Calculated properties

Calculations on 4H-Au (P63/mmc) with PBEsol yield a lowest Γ-point phonon frequency excluding acoustic modes (imaginary reported as negative) of 28.79 cm^-1.